r2SCAN run on orthorhombic LiBa3Ru2O9 [Cmcm, #63] finished: formation energy = -2.15 eV/atom